Computed values

La2GaAl5 [Amm2], (010) surface, 6.6 Å film
functional: PBEsol
E$_{vac}$ − E$_F$: 3.5 eV

monoclinic Ta$_2$PtPd$_4$(100) surface [C2/m], 8.9 Å thick film
functional: r²SCAN
E$_{vac}$ − E$_F$: 4.5 eV

orthorhombic AgInBi(001) surface [Immm], 11.7 Å thick film
functional: r²SCAN+SOC
E$_{vac}$ − E$_F$: 4.3 eV

tetragonal Sc$_4$ZrPd$_5$(101) surface [P4/mmm], 9.5 Å thick film
functional: HSE06
E$_{vac}$ − E$_F$: 3.6 eV

rhombohedral Ti$_2$RhC(11$\bar{2}$0) surface [R$\bar{3}$m], 7.4 Å thick film
functional: r²SCAN
E$_{vac}$ − E$_F$: 3.5 eV

Zr3Pt3ZnAl2 [Amm2], (010) surface, 12.2 Å film
functional: HSE06
E$_{vac}$ − E$_F$: 4.0 eV

monoclinic Au$_4$Ag$_3$In$_2$(100) surface [C2/m], 8.8 Å thick film
functional: TM
E$_{vac}$ − E$_F$: 4.2 eV

tetragonal LaRh$_2$P$_2$(100) surface [I4/mmm], 4.1 Å thick film
functional: PBEsol
E$_{vac}$ − E$_F$: 4.1 eV